We ran r2SCAN on ZrGeSb (P4/nmm, No. 129) and found that its a-axis plasma energy is 5.2 eV and its ωp (E ∥ c) is 2.4 eV.